DFT results

Within DFT-r2SCAN, N at the Σ9 (221)[1-10] symmetric tilt grain boundary in fcc Cu (most stable interstitial site, one solute atom per 0.77 nm²) (remark: this method missed its lab check) is found to have an E_seg vs. interstitial solute in bulk Cu (E_seg < 0: segregation favored) of -0.58 eV.

the Ru(CO)3* fragmentation step giving Ru(CO)2* + CO* on an Ru(0001) slab was studied in RPBE//rev-vdW-DF2 (remark: only an estimate, as no saddle converged), where its Ea from the adsorbed reactant equals 0.26 eV.

polar Pca2₁ HfO2 with cation-site fractions of 3.12% Y and 3.12% Nb (σ = 0, single SQS configuration, Hf30YNbO64) was studied in r²SCAN+rVV10, where its crystal density equals 10.248 g/cm3 and its effective polar phonon wavenumber equals 308 cm⁻¹.

Ti-site Zr at a (001) planar stacking fault (SF) in TiSi2 [Fddd] (displacement vector 1/4[110], lattice parameters b < a < c) was studied in DFT-r2SCAN, where its Bader charge on Zr at the site closest to the fault plane equals 1.30 e, its nearest-neighbor distance of Zr on the site nearest the fault plane equals 2.631 Å, its zirconium Bader net charge away from the fault (bulk-like site) equals 1.29 e, its Zr nearest-neighbour distance far from the fault plane equals 2.623 Å and its V_rel (far from the fault) equals 8.1 Å3.

the gas-phase reaction HfF(NMe2)3 → Hf(NMe2)3 + F was studied in a collision-limit estimate on ωB97M-V//PBE0-D3(BJ) (remark: not checked against measurements), where its log10 of the upper-bound first-order rate constant (s⁻¹) in the high-pressure limit at 200 °C equals -58.5, its log10 of the upper-bound first-order rate constant (s⁻¹) in the high-pressure limit at 300 °C equals -45.3 and its log10 of the upper-bound first-order rate constant (s⁻¹) in the high-pressure limit at 400 °C equals -36.0.

Within DFT-PBEsol, an anatase cell of 8 TiO2 units with indium replacing 1 of the titanium atoms and 1 Li in the interstices (lowest-energy configuration found, relaxed at zero stress, space group Cm, ideal anatase axes a ≤ b, single domain, clamped, 0 K) (remark: the same calculation in r2SCAN+rVV10 missed its lab check; a very soft mode makes the permittivity uncertain along one axis; functionals disagree over twofold along one direction; the cell is polar, so this may be a frozen ferroelectric's response) is found to have a mean static dielectric constant ε0 of 135, a static dielectric constant along a of 57.1, a static dielectric tensor component εbb of 319 and a static k value in the c direction of 28.9.

N_i in beta-Ga2O3 [C2/m] (total spin moment of 1 μB in the +2 charge state and 2 μB in the +1 charge state, with a metastable structure in the +2 charge state) was studied in DFT-HSE06 (remark: such values missed their lab check), where its FWHM at 0 K of the luminescence from electron capture by a centre of charge +2 equals 0.50 eV.

Within r²SCAN-D4//ωB97X-D3(BJ), the gas-phase abstraction Al(CH3CH(CH3)O)(CH3)2 + CH3 → Al(CH3C(CH3)O)(CH3)2 + CH4 is found to have an enthalpy change from reactants to products at 298 K of -57.0 kJ mol⁻¹.

CH2C(CH2)NH2(a) → CH2C(CH2)NH(a) + H(a) on the Al-terminated (001) face of θ-CuAl2 was studied in harmonic transition-state theory on optB88-vdW//rev-vdW-DF2 (remark: the same calculation in rev-vdW-DF2 missed its lab check on barriers; the surface itself rearranges), where its base-10 logarithm of the per-site reverse rate constant in s⁻¹ at 300 °C and unit coverages equals -1.6.

Within DFT-HSE06, an O vacancy holding one H in amorphous Ga-Zn oxide (Ga:Zn = 1:2) (mean over 4 sites with 1 Ga + 2 Zn around the site) (remark: a learned potential made the glass; not checked against measurements; leaves out levels buried in the valence band; some of its traps are shallow in r2SCAN, and may ionise in a larger cell) is found to have an occupied KS defect level relative to the CBM, charge state -1 of -1.24 eV.

Within r²SCAN+rVV10, Pt5 cluster adsorbed on monolayer MoS2 (lowest-energy non-flat-lying structure) is found to have a shortest Pt-Pt internuclear distance in the cluster of 2.55 Å, a shortest interatomic distance to S in the surface of 2.16 Å, a net Bader charge of the cluster of 0.01 e, a cluster-projected net spin moment, Hirshfeld scheme of 1.8 μB and an adhesion energy relative to the free cluster frozen in its supported geometry (positive = bound) of 5.70 eV.

wurtzite-type AlN with strontium substituted on 12.5% and zirconium on 12.5% of the cation sites (σ = 0, single SQS configuration, Al36Sr6Zr6N48) was studied in r²SCAN+rVV10, where its open-circuit longitudinal sound velocity along the c axis equals 8.39 km s⁻¹.

gaseous Ru(C4H6)(CO)3 (name: (butadiene)tricarbonylruthenium) was studied in binary-encounter-Bethe (BEB) theory on Hartree-Fock orbitals with an ωB97M-V threshold (remark: not checked against measurements; Hartree-Fock's electronic state may differ from DFT's), where its total ionization cross section at an incident electron energy of 10 eV equals 0.309 Å², its total ionization cross section at an incident electron energy of 12 eV equals 1.08 Å², its total ionization cross section at an incident electron energy of 15 eV equals 2.72 Å², its total ionization cross section at an incident electron energy of 20 eV equals 6.32 Å², its total ionization cross section at an incident electron energy of 30 eV equals 13.1 Å² and its total ionization cross section at an incident electron energy of 50 eV equals 19.3 Å².

Within r²SCAN on HSE06 geometries, v_In in ZB InP (charge -1, spin 1, about C2v symmetry, nucleus: In with 4 P at 2.55 to 2.57 Å, 2.56 Å from the atom with the most spin, mean of 6 alike) (remark: a lower, rearranged state exists; the ground state is unsure; the isotropic part lacks core polarization; in a test radical the isotropic part was over 25% off the all-electron value) is found to have an isotropic hyperfine coupling constant a_iso for ¹¹⁵In of -43.5 MHz and an axial hyperfine parameter b for indium-115 (with A∥ = a + 2b) of 0.89 MHz.

The reaction pyridine → C5H4N* + H* (by C-H scission, on the surface's metal atoms) on bare TiN(100) (1.16 nm² cell) was studied in RPBE//r²SCAN+rVV10 (remark: not checked against measurements; its electronic state is in doubt), where its ΔE_rxn (separated reactants → adsorbed products) equals 0.53 eV.

Within PBEsol (partly with r²SCAN force constants) + T-matrix and Boltzmann transport, In_Zn in wurtzite ZnO [P63mc] (direction-averaged, q = +1, n_def = 1e20 cm⁻³, carrier-phonon scattering not included) (remark: the same calculation in r2SCAN missed its lab check on dopants that give free carriers; the defect's scattering is probably a little low) is found to have a lattice thermal conductivity at 300 K with defect scattering from force-constant changes only of 41.6 W/m-K.

detachment of the CCH2CH2CHCHCH2CH2CH ring from Ir(cyclo[CCH2CH2CHCHCH2CH2CH])* on Ir(211), with both the ring and Ir remaining adsorbed was studied in harmonic transition-state theory on RPBE//rev-vdW-DF2 (remark: a much lower path may exist), where its 200 °C forward rate constant, log10(k/s⁻¹) equals -3.7, its 300 °C forward rate constant, log10(k/s⁻¹) equals -0.6, its 400 °C forward rate constant, log10(k/s⁻¹) equals 1.6 and its base-10 logarithm of the per-site reverse rate constant in s⁻¹ at 300 °C and unit coverages equals 3.6.

Within DFT-r2SCAN, an In atom (bonded to 5 O; 3.97 Å from the defect) at an O vacancy (charge +2; the missing O was bonded to 1 Ga and 2 Zn; nearest metals Zn at 2.4 Å, Ga at 2.5 Å, Zn at 2.7 Å, Zn at 3.0 Å and Zn at 3.4 Å) in amorphous oxide with a metal composition of In:Ga:Zn = 5:1:3 (remark: such values missed their lab check, which had only other elements; a learned potential made the glass; includes a lasting rearrangement of the glass) is found to have a C_Q (e²qQ/h) of ¹¹⁵In of 162 MHz and a η (EFG) of 0.31.

Within PBE0-D3(BJ), gaseous SiF3(O2CH) is found to have a total dipole moment of 2.10 D, a HOMO eigenvalue of -9.29 eV, a theoretical energy difference between the LUMO and the HOMO of 8.20 eV, a zero-point vibrational energy of 89.6 kJ mol⁻¹, an entropy at 298 K and standard pressure of 356 J/(mol K) and a harmonic IR peak position of the most intense band of 1197 cm⁻¹.

Within HSE06 on r²SCAN geometries, a Zn atom (bonded to 3 O; 3.46 Å from the defect) at an O vacancy holding two H (charge +2; as one H on metal and a hydroxyl; the missing O was bonded to 1 In, 1 Ga and 2 Zn; nearest metals In at 2.0 Å, Zn at 2.2 Å, Zn at 2.4 Å, Ga at 2.6 Å and Zn at 3.5 Å) in amorphous In-Ga-Zn oxide (In:Ga:Zn = 1:1:2) (remark: such values missed their lab check; a learned potential made the glass; includes a lasting rearrangement of the glass) is found to have a ⁶⁷Zn NQCC (C_Q) of 51.1 MHz.

an isolated pair of neutral Ag and Re atoms (lowest electronic state found, relative to the separate atoms) was studied in scalar-relativistic PBE0 (remark: not checked against measurements; lacks spin-orbit coupling, which matters here), where its interaction energy at a separation of 1.1 Å equals 159.2 eV, its interaction energy at a separation of 1.2 Å equals 101.2 eV, its interaction energy at a separation of 1.3 Å equals 65.26 eV, its interaction energy at a separation of 1.4 Å equals 42.69 eV, its interaction energy at a separation of 1.5 Å equals 28.01 eV and its interaction energy at a separation of 1.6 Å equals 18.33 eV.

Within HISS, an O vacancy with added NH near the a-HfO2/a-In2O3 interface (2.4 Å into the a-In2O3 from interface 1) (remark: one site in one model; the glass itself may hold the carrier; the passivant doesn't stay bonded at the defect; includes a wider rearrangement of the stack; its depth differs with its charge; the same calculation in HSE06 missed its lab check) is found to have a +3/+2 CTL referenced to the VBM of amorphous In2O3 of 2.42 eV and a +2/0 CTL referenced to the VBM of amorphous In2O3 of 2.26 eV.

The reaction N-H* + HfCl4 → N-HfCl3* + HCl (first ligand exchange) on β-Si3N4(0001) bearing 6.0 NH2 groups and 6.0 NH groups per nm² (in-plane supercell area 1.50 nm²) was studied in HSE06-D3(BJ)//r²SCAN+rVV10 (remark: r2SCAN+rVV10 missed its lab check on barriers; a lower path may exist), where its ΔETS with reactants at infinite separation as reference equals -0.65 eV and its reverse barrier from an intermediate equals 0.78 eV.

Within r²SCAN+rVV10, polar Pca2₁ ZrO2 containing Sr on 6.25% of cation sites together with compensating O-site vacancies on 3.12% of O sites ((001)-oriented film, ε = 0% (biaxial), one Zr30Sr2O62 special quasirandom structure, monodomain, x1 along the long cell axis, x3 along P referenced to fluorite) is found to have a clamped-ion contribution to the piezoelectric constant e33 of 0.55 C/m², an internal-relaxation part of the piezoelectric stress coefficient e33 of -2.14 C/m² and a clamped-ion C33 of 399 GPa.

gaseous Ni(CO)3(CNMe) (name: tricarbonyl(methyl isocyanide)nickel) was studied in ωB97M-V//ωB97X-D3(BJ) (remark: not checked against measurements; the double hybrid and the other functionals disagree; the ion is at best metastable), where its anion vertical electron detachment energy (VEDE) equals 0.88 eV.

A Ga atom (bonded to 4 O; 2.63 Å from the defect) at interstitial H (charge -1; as a hydroxyl; nearest metals Ga at 2.6 Å, In at 2.6 Å, Ga at 2.6 Å, In at 2.7 Å and Ga at 3.1 Å) in amorphous In-Ga-Zn oxide (In:Ga:Zn = 2:2:1) was studied in DFT-r2SCAN (remark: not checked against measurements; a learned potential made the glass; it may ionize in a larger cell; metals trap two of the electrons, and in HSE06 such forms are almost never as stable as charge +1; without the cell's charged background, about 0.2 eV higher per unit of positive charge; with the core hole its sign may differ), where its initial-state Ga 1s binding energy relative to the average for gallium in the defect-free film equals 0.47 eV and its Ga 1s BE shift (initial state only, same atom, defective minus pristine) equals 0.45 eV.

Within rev-vdW-DF2, one V atom on a perfect, vacancy-free 1H-TaS2 ML sheet (freestanding) (adsorbed state, 48-atom supercell of the sheet) is found to have an E_vac − EF on the atom's side of 5.47 eV.

gaseous MgCp2 (name: bis(cyclopentadienyl)magnesium) was studied in ωB97M-V//ωB97X-D3(BJ) (remark: not checked against measurements), where its vertical IP equals 8.25 eV and its adiabatic ionisation energy equals 8.00 eV.

Within HSE06 ΔSCF on r²SCAN geometries, a Ga atom (neighbours O at 1.83, 1.86 and 1.86 Å; H at 1.63 Å; nearest metal Zn at 2.90 Å; 1.63 Å from the defect) at an O vacancy holding one H (charge +1; as H on metal; the missing O was bonded to 2 In, 1 Ga and 1 Zn; nearest metals Ga at 1.8 Å, In at 2.2 Å, In at 2.3 Å, Zn at 2.4 Å and In at 3.6 Å) in a-InGaZnO4 (cooling rate 270 K/ps) (remark: not checked against measurements; a learned potential made the glass; without the cell's charged background, about 0.2 eV higher per unit of positive charge) is found to have a Ga 2p BE shift vs. mean Ga BE of the defect-free film of 0.08 eV.

N/NbSi2(10-12) adlayer system with atomic N on the Si termination (slab cell with a surface area of 1.53 nm²) was studied in optB88-vdW//rev-vdW-DF2 (remark: not checked against measurements; the surface itself rearranges; at best metastable in rev-vdW-DF2; may be far too high, as forms that rebuild the surface were set aside), where its mean energy of formation per adsorbate from N2(g) at 14.3 per nm² equals -0.76 eV and its mean energy of formation per adsorbate from N2(g) at 15.0 per nm² equals -0.70 eV.

the reaction MoCp(CO)2(NO)(g) + 4 HCOOH(g) → Mo(s) + 11 CO(g) + 13/2 H2(g) + 1/2 N2(g) was studied in optB88-vdW//rev-vdW-DF2 (remark: this method missed its lab check, putting depositions too far uphill), where its electronic energy of reaction equals 10.68 eV, its reaction Gibbs energy at 200 °C with all gaseous species at partial pressures of 1 bar equals 0.09 eV, its reaction Gibbs energy at 300 °C with all gaseous species at partial pressures of 1 bar equals -1.73 eV and its reaction Gibbs energy at 400 °C with all gaseous species at partial pressures of 1 bar equals -3.55 eV.

Within PBE0-D3(BJ)/SMD//B3LYP-D4, the aqueous cleavage of the Si-C bond of Si(OH)3-CH2OH (a cluster model of a low-k film, as made or after a plasma) by acid hydrolysis with H3O⁺ (3 additional explicit H₂O, etchant at 1 mol L⁻¹, alternative pathway (associative) rather than the lowest found) (remark: this method missed its lab check; probably too high, as the hydronium must stay beside the bond) is found to have a ΔG‡(25 °C, largest rise from reactants or any earlier minimum) of 196.1 kJ mol⁻¹.